With DD-PBE0 on HSE06 geometries, we obtain for C on O's site next to Ga on Zr's site in monoclinic ZrO2 (space group P21/c) (charge +2, spin 1/2, on the O site with 3 Zr at a mean 2.09 Å, about C1 symmetry, nucleus: Zr with 6 O at 2.02 to 2.28 Å and 1 C at 2.68 Å, 2.68 Å from the atom with the most spin) a quadrupole interaction constant eQV_zz/h for zirconium-91 of -60.9 MHz and a spin density integrated over the atom's Voronoi cell of 0.148 electrons.